Simulation summary

With PET-OMAD-S (machine-learned potential), we obtain for trigonal GeSi4C [P3m1] a bulk elastic modulus of 101 GPa.
Calculations on an ultrathin sheet of VCrBr6 with r²SCAN (remark: doubtful: it includes the strain energy of another functional's geometry) yield an alloy formation energy referenced to the corresponding CrBr3 and VBr3 sheets of 13.31 meV/atom.
With PBEsol+D3(BJ), we obtain for a sheet of MgAl2H8 [P-3m1] (2 layers) an E_vac − E_VBM of 7.62 eV.
With DFT-LDA, we obtain for an ultrathin sheet of rhombohedral Pt3Se4S2 [R3] (1 layer) a formation enthalpy of -0.37 eV per atom.
With GGA-PBEsol, we obtain for monoclinic Ti2SiGe [P2/m] (under +1.5% of biaxial strain in the (001) plane (on the ordered crystal's own axes)) an electronic DOS in a window of about ±0.4 eV centered on the Fermi energy of 0.639 states/eV per atom.
With GGA-PBEsol, we obtain for a (010)-oriented surface of orthorhombic WMoO4 [Cmmm] (7.0 Å film) an electronic DOS in a window of about ±0.2 eV centered on the Fermi energy of 0.412 states/eV per atom.
Calculations on a neutral native Sb interstitial (Sb_i) in monoclinic LiSbSe2 [P21/m] (32-atom cell, from the pure elements) with GGA-PBEsol (remark: doubtful: it includes the strain energy of another functional's geometry) yield a defect formation energy of 0.87 eV.
With rVV10, we obtain for SnPbGe2Se4 [Pm] a calculated widest band gap in the vicinity of the Fermi level of 0.614 eV and a calculated E_gap (HOMO-LUMO) of 0.614 eV.
Calculations on a sheet of Sn2AsBr [Pmn21] (1 layer) with PET-OMAD-S (machine-learned potential) (remark: doubtful: it includes the strain energy of another functional's geometry) yield a formation enthalpy of -0.32 eV per atom.
Calculations on a (110) film of NiPt (about 12 Å thick ({100} on the underlying cubic axes), with Cu for the outermost Pt) with GGA-PBE yield an electronic DOS in a window of about ±0.2 eV centered on the Fermi energy of 1.460 states/eV per atom, a near-E_F spin polarization of -62.31 % and a maximum local spin moment of 0.733 μ_B.
With LAK, we obtain for an O dopant on a N site (O_N) in delta-tungsten mononitride (under +0.8% of biaxial strain in the (0001) plane, 12.5% O) an electronic DOS in a window of about ±0.4 eV centered on the Fermi energy of 0.446 states/eV per atom.
Calculations on a Si dopant on an Al site (Si_Al) (6-fold site) in triclinic InAlO3 [P1] (1 in 6) with GGA-PBE yield a cell parameter a of 3.104 Å, a cell parameter along the b axis of 6.237 Å, a length of lattice vector c of 6.643 Å, a mean dopant–neighbour distance over the 6 closest atoms of 1.863 Å and a volume change per atom of 0.550 %.
Calculations on Ga4Se3S [Cm] with r²SCAN+D3(BJ)-ATM yield a calculated band-gap energy of 1.62 eV.
With GGA-PBEsol, we obtain for monoclinic InGa4P5 [Cm] a calculated minimum direct band gap of 1.417 eV.
Calculations on monoclinic TaPO5 [C2/c] with r²SCAN yield an average nearest-neighbor distance around P (CN = 4) of 1.528 Å.
With HSE06@PBE, we obtain for a (11-20)-oriented surface of trigonal Mg3STe2 [P3m1] (4.4 Å film) a calculated minimum direct band gap of 3.449 eV.
With PBE+D3(BJ), we obtain for a (11-20)-oriented surface of trigonal SrBiSbO6 [P312] (10.9 Å film) (remark: doubtful: it includes the strain energy of another functional's geometry) a surface energy of 1.32 J/m².
Calculations on monoclinic AgCu [C2/m] with GGA-PBEsol yield a calculated band-gap energy of 0.00 eV.
With SevenNet-0 (machine-learned potential), we obtain for monoclinic SnSi3O8 [C2/m] an average volume per atom of 9.1 Å3/atom.
Calculations on a (100)-oriented surface of tetragonal ThAgPO [P4/nmm] (5.9 Å film) with r²SCAN yield a ⟨d_NN⟩ of 2.411 Å, a z_max − z_min of the slab's atomic positions of 4.430 Å and a minimum distance between any two atoms of 2.196 Å.
With DFT-LDA, we obtain for a (001)-oriented surface of orthorhombic TaW2Si6 [Fmmm] (20.7 Å film) a vacuum work function of 4.56 eV.
Calculations on a (10-10)-oriented surface of rhombohedral nickel monoaluminide [R-3m] (3.9 Å film) with GGA-PBEsol yield a ⟨d_NN⟩ of 2.376 Å, a z_max − z_min of the slab's atomic positions of 2.631 Å and a minimum distance between any two atoms of 2.350 Å.
Experimentally, BaPb3 (R-3m) has a formation enthalpy of -42 kcal/mol (298 K). Calculations on rhombohedral BaPb3 [R-3m] with DFT-LDA (remark: doubtful: it includes the strain energy of another functional's geometry) yield a formation enthalpy of -0.43 eV per atom.
Calculations on a (001) film of Zr2Ag (about 12 Å thick, with Hf for the outermost Zr) with GGA-PBEsol yield a ⟨d_NN⟩ of 2.944 Å, a geometric thickness (center to center of the outermost atoms) of 9.610 Å and a distance from a substituted site to the nearest host atom in the film of 2.922 Å.
Calculations on the (11-20) surface of HfZrN2 [P-6m2] (9.4 Å film) with GGA-PBE yield a vacuum work function of 3.82 eV.
With MACE-MPA-0 (machine-learned potential), we obtain for monoclinic In2Al2SbPAs2 [Pm] a G_VRH of 26.18 GPa, a Young's modulus E in the Hill approximation of 68.69 GPa, a max. Γ phonon freq. (computed cell) of 390.6 cm⁻¹, a mixing enthalpy with respect to Pmn21 InAlPAs and Pmn21 InAlSbAs of 12.52 meV/atom, a Poisson's ratio from the Hill-averaged bulk and shear moduli of 0.312 and an empirically estimated Vickers hardness of 3.953 GPa.
With GGA-PBEsol, we obtain for a (100)-oriented surface of tetragonal FeCoNi [I4mm] (4.9 Å film) an electronic DOS in a window of about ±0.2 eV centered on the Fermi energy of 1.211 states/eV per atom, a near-E_F spin polarization of -68.47 % and a maximum local spin moment of 2.767 μ_B.
With r²SCAN, we obtain for a (101)-oriented surface of C16 Zr2Ni [I4/mcm] (10.2 Å film) a vacuum work function of 3.52 eV.
With PET-OMat-S (machine-learned potential), we obtain for orthorhombic Al3AsSb2 [Imm2] a bulk elastic modulus of 54 GPa.
With DFT-LDA, we obtain for a (10-10)-oriented surface of hexagonal HfFeGe [P-62m] (5.6 Å film) a vacuum work function of 4.10 eV.
With r²SCAN, we obtain for triclinic Al5InGa2P6As2 [P1] a hole effective mass (harmonic mean over directions) of 0.344 m0 and a mixing enthalpy with respect to Cm In3GaP3As and Cm Al3GaP3As of 6.473 meV/atom.
With rev-vdW-DF2, we obtain for neutral antisite Al on the Ga sublattice (Al_Ga) in trigonal InGaAlSb3 [P3m1] (24-atom cell, from the pure elements) (remark: doubtful: it includes the strain energy of another functional's geometry) a defect formation energy of -0.13 eV.